First-principles data

PET-OMat-S (machine-learned potential) gives CeMg in Pm-3m (uniaxial ε_[001] = +2.4%, ε⊥ = 0) a strain energy of 1.571 meV/atom and a stress along the uniaxial loading direction (positive for tension) of 0.723 GPa.